* gas-phase reaction Si3H8 + H2O → SiH2(SiH3)(OH) + SiH4: ωB97M-V//PBE0-D3(BJ) (remark: not checked against measurements; the barrier from the reactants' complex may be much higher) one-step activation enthalpy at 298 K relative to the separated reactants 156.8 kJ mol⁻¹, one-step Gibbs activation energy at 298 K and 1 bar with respect to the free reactants 200 kJ mol⁻¹, one-step Gibbs activation energy at 500 K and 1 bar with respect to the free reactants 229 kJ mol⁻¹, one-step Gibbs activation energy at 700 K and 1 bar with respect to the free reactants 257 kJ mol⁻¹
* the gas-phase reaction Si(nBu)F3 → SiHF3 + C4H8, C4H8: 1-butene: ωB97M(2)//PBE0-D3(BJ) (remark: not checked against measurements) ΔH‡_298K for a single step 333.1 kJ mol⁻¹
* gas-phase reaction ZnMeEt → ZnHMe + C2H4: ωB97M-V//PBE0-D3(BJ) (remark: not checked against measurements) ΔH‡_298K for a single step 192.9 kJ mol⁻¹, single-step Gibbs free energy barrier at 298 K and 1 bar 195 kJ mol⁻¹, single-step Gibbs free energy barrier at 500 K and 1 bar 196 kJ mol⁻¹, single-step Gibbs free energy barrier at 700 K and 1 bar 197 kJ mol⁻¹
* gas-phase reaction between AlCl3 and atomic H yielding AlCl2 and HCl by abstraction: PBE0-D3(BJ)//ωB97X-D3(BJ) (remark: the same calculation in ωB97M-V missed its lab check on activation energies; the saddle lies below the separated products) enthalpic barrier at 298 K from infinitely separated reactants along the doublet reaction path 42.7 kJ mol⁻¹
* the gas-phase reaction Ru(C2H5)Cp(CO) + Si(CH3)(OSiH3)3 → Ru(Si(OSiH3)3)(C2H5)(CH3)Cp(CO), second reactant: a molecular model of a methyl; surface modeled: a low-k organosilicate: PW6B95-D3(BJ)//ωB97X-D3(BJ) (remark: not checked against measurements; another of the model's groups binds in the highest saddle, which may lie too low; part of the path wasn't followed, so the barrier may be higher) enthalpic barrier at 298 K from infinitely separated reactants along the singlet reaction path 62.0 kJ mol⁻¹
* gas-phase formation of Sc(SiH3)Cl2 and HCl from ScCl3 and SiH4 by silylation: PW6B95-D3(BJ)//ωB97X-D3(BJ) (remark: not checked against measurements; the saddle lies below the separated products) enthalpic barrier at 298 K from infinitely separated reactants along the singlet reaction path 153.0 kJ mol⁻¹
* gas-phase reaction Hf(iBu)4 → HfH(iBu)3 + Me2C=CH2: ωB97M(2)//PBE0-D3(BJ) (remark: not checked against measurements; the saddle lies below the separated products) ΔH‡_298K for a single step 97.3 kJ mol⁻¹
* gas-phase reaction SiCl3(NEtMe) → SiCl3(NHMe) + C2H4: ωB97M(2)//PBE0-D3(BJ) (remark: not checked against measurements) ΔH‡_298K for a single step 307.2 kJ mol⁻¹
* gas-phase reaction Mg(iPr)2 → MgH(iPr) + propene: r2SCAN-D4//PBE0-D3(BJ) (remark: not checked against measurements) ΔH‡_298K for a single step 109.2 kJ mol⁻¹
* gas-phase reaction MoO2Br2 + SiCl(OSiH3)3 → MoO(OSi(OSiH3)3)Br2Cl, second reactant: a molecular model of a chloride; surface modeled: silica: PBE0-D3(BJ)//ωB97X-D3(BJ) (remark: not checked against measurements; another of the model's groups binds in the highest saddle, which may lie too low) enthalpic barrier at 298 K from infinitely separated reactants along the singlet reaction path 63.7 kJ mol⁻¹
* gas-phase reaction Hf(CH3)2Cp2 + SiH(NH2)3 → HfH(CH3)Cp2 + Si(CH3)(NH2)3, second reactant: a molecular model of a hydride on nitride; surface modeled: silicon nitride: ωB97M-V//ωB97X-D3(BJ) (remark: not checked against measurements) enthalpic barrier at 298 K from infinitely separated reactants along the singlet reaction path 76.8 kJ mol⁻¹
* gas-phase ligand-exchange reaction B(CH3)3 + Si2H6 → BH(CH3)2 + CH3SiH2SiH3: ωB97M-V//ωB97X-D3(BJ) (remark: not checked against measurements) enthalpic barrier at 298 K from infinitely separated reactants along the singlet reaction path 109.5 kJ mol⁻¹